Calculated properties

Task: estimate the DFT (r2SCAN) result for a (110) film of V2Mo (about 11 Å thick, with Ge for the outermost V).
Answer: work function 4.20 eV

Task: estimate the r2SCAN+SOC result for Sb substituting for Pt in NbPt2 (space group Immm) (1 in 18) (remark: doubtful: it includes the strain energy of another functional's geometry).
Answer: substitution energy 1.39 eV

Task: estimate the DFT (PBEsol) result for the point defect P(N) in ZrTiN (space group Pmmn, no. 59) (on 1 of 8 sublattice sites).
Answer: substitution energy 2.73 eV

Task: estimate the r2SCAN+rVV10 result for a sheet of GeI2 (space group R-3m) (1 layer).
Answer: electron affinity 3.60 eV

Task: estimate the BEEF-vdW result for CaNb2Pt2 (space group Fmmm, no. 69).
Answer: theoretical band gap 0.00 eV

Task: estimate the hybrid DFT (HSE06) result for the point defect V(Pt)^{×} (site 3 of 3) in La2Pt4AuSn3 (space group P-4m2, no. 115) (30-atom supercell, elemental reference states) (remark: doubtful: it includes the strain energy of another functional's geometry).
Answer: formation energy 1.61 eV

Task: estimate the DFT (r2SCAN) result for the (110) Rb2OsF6 surface (space group Fm-3m, no. 225) (film thickness 12.2 Å).
Answer: mean distance to the nearest neighbour 2.167 Å, distance between the film's outermost nuclei 11.69 Å and shortest distance between two atoms 1.930 Å

Task: estimate the r2SCAN+D4 result for the (11-20) surface of InSiO3 (space group P-31m) (7.1 Å film).
Answer: surface energy 1.16 J/m²

Q: What does DFT (PBEsol) give for Cd4Zn2SeS3Te2 (space group Cm)?
A: The density is 5.302 g/cm³, the mean distance to the nearest neighbour is 2.534 Å, the lattice constant a is 22.14 Å, the lattice constant b is 4.179 Å, the lattice constant c is 7.236 Å and the β of the conventional cell is 109.0 °.

Task: estimate the DFT (PBEsol) result for the point defect F(i)^{×} in cadmium ferrite (space group I41/amd, no. 141) (28-atom supercell, elemental reference states) (remark: doubtful: the cells may be in different spin or electronic states, so their differences needn't come from the stated change).
Answer: formation energy -1.75 eV

Q: What does DFT (PBEsol) give for a neutral Ti vacancy (site 1 of 3) in Ti5TaAl2C4 (space group P-3m1) (48-atom cell)?
A: The density of states within about 0.4 eV of the Fermi level is 0.389 states/eV per atom.

Task: estimate the DFT (r2SCAN) result for the point defect N(i)^{×} in HfZr2MoN4 (space group P3m1, no. 156) (supercell of 32 atoms).
Answer: largest shift of a host atom 0.606 Å

Task: estimate the DFT (r2SCAN) result for Mo substituting for Si (site 1 of 3) in 6H-SiC (space group P63mc) (4.17% Mo).
Answer: lattice constant a 3.093 Å, lattice constant c 15.20 Å, mean distance from the doped site to its 4 nearest neighbours 2.026 Å and change in volume per atom 1.556 %

Q: What does AM05 give for the point defect Na(Al) (site 2 of 3) in FeAl6 (space group Cmcm, no. 63) (on 1 of 24 sublattice sites) (remark: doubtful: it includes the strain energy of another functional's geometry)?
A: The substitution energy is 1.59 eV.

Task: estimate the WC result for the (100) surface of Ba4Bi2S (space group C2/m) (12.3 Å film).
Answer: ionization potential 1.56 eV

Task: estimate the DFT (r2SCAN) result for VGa2O4 (space group Imma).
Answer: largest spin moment on one atom 2.230 μB

Task: estimate the hybrid DFT (HSE06) result for Ra4Mg4SbP3H4 (space group P3m1, no. 156) (remark: doubtful).
Answer: hole mass (harmonic mean over directions) 0.971 m_e

Task: estimate the r2SCAN+rVV10 result for a neutral H interstitial in HgZn4Se2Te3 (space group Cm) (30-atom cell, from the pure elements).
Answer: formation energy 1.55 eV

Q: What does r2SCAN+D3(BJ) give for Ti2ZrMoC4 (space group R3m)?
A: The formation energy is -0.79 eV per atom.

Task: estimate the DFT (PBEsol) result for Zn substituting for Al in Y3AlN (space group Pm-3m) (1 in 7).
Answer: density of states within about 0.4 eV of the Fermi level 0.388 states/eV per atom

Q: What does r2SCAN+SOC give for SrPt2Cd4 (space group P42/mnm, no. 136)?
A: The density of states within about 0.4 eV of the Fermi level is 0.355 states/eV per atom.

Task: estimate the MACE-MPA-0 (machine-learned potential) result for the (11-20) RuIrNi2Al4 surface (space group R-3m, no. 166) (film thickness 10.4 Å).
Answer: surface energy 1.68 J/m²

Task: estimate the PET-OMat-S (machine-learned potential) result for the point defect Ni(Rh) in Nb3Rh (space group Pm-3n, no. 223) (on 1 of 8 sublattice sites).
Answer: substitution energy 0.93 eV

Task: estimate the M06-SX result for the point defect Pb(In) in A15 Nb3In (on 1 of 8 sublattice sites).
Answer: density of states within about 0.4 eV of the Fermi level 0.897 states/eV per atom

Task: estimate the DFT (r2SCAN) result for Rh5Sn7 (space group I4mm).
Answer: lattice constant a 8.571 Å and lattice constant c 6.433 Å

Q: What does DFT (r2SCAN) give for the point defect O(i)^{×} in Mg4La2IrCu (space group Amm2, no. 38) (supercell of 24 atoms)?
A: The density of states within about 0.4 eV of the Fermi level is 0.524 states/eV per atom.

Q: What does PET-OMat-S (machine-learned potential) give for WFeIr2 (space group I4/mmm, no. 139) (remark: without LO-TO splitting)?
A: The highest zone-center phonon frequency is 230 cm⁻¹.

Task: estimate the DFT (r2SCAN) result for the (100) Hf3RhCo2 surface (space group Cmmm, no. 65) (film thickness 4.5 Å).
Answer: surface energy 1.66 J/m²

Task: estimate the HISS result for a (110)-cut slab of TiTaMnIr (~9 Å thick, outermost Ir replaced by Pd).
Answer: theoretical band gap 0.00 eV

Task: estimate the DFT-LDA result for the (100) In4GaNAs4 surface (space group I-4, no. 82) (film thickness 4.5 Å).
Answer: electron affinity 4.56 eV

Task: estimate the HISS+SOC result for a nanosheet of Ga3TeSeS (space group Cm, no. 8) (layer count 1).
Answer: mean electron effective mass 0.24 electron masses

Q: What does GAM give for the point defect Ag(Au) in MgScPtAu (space group F-43m, no. 216) (on 1 of 16 sublattice sites)?
A: The density of states within about 0.4 eV of the Fermi level is 0.533 states/eV per atom.